rock-salt YAs in Fm-3m, electrons by HSE06 + spin-orbit coupling -> thermoelectric power (TEP) at 300 K with doping of 1e+18 per cubic centimetre -12 μV/K, thermoelectric power (TEP) at 300 K with doping of 1e+19 per cubic centimetre -12 μV/K, thermoelectric power (TEP) at 300 K with doping of 1e+20 per cubic centimetre -14 μV/K, thermoelectric power (TEP) at 300 K with doping of 1e+21 per cubic centimetre -15 μV/K
orthorhombic AuNa₂Sb in Cmcm, no. 63 by HSE06 + spin-orbit coupling -> S_undoped(300 K) -172 μV/K, S_undoped(600 K) -118 μV/K, S_undoped(900 K) -100 μV/K
orthorhombic Sr₃B₂O₆ in Pnnm, no. 58 by HSE06 hybrid DFT -> clamped-ion dielectric permittivity ε(∞) 2.72, refractive index (RI) 1.65, birefringence 0.025, R (below Eg) 0.060, electronic polarizability αe 13.9 Å³ per formula unit
La3TiAs5 in P63/mcm, holes by HSE06 + spin-orbit coupling -> thermoelectric power (TEP) at 300 K with doping of 1e+18 per cubic centimetre 9 μV/K, thermoelectric power (TEP) at 300 K with doping of 1e+19 per cubic centimetre 10 μV/K, thermoelectric power (TEP) at 300 K with doping of 1e+20 per cubic centimetre 10 μV/K, thermoelectric power (TEP) at 300 K with doping of 1e+21 per cubic centimetre 4 μV/K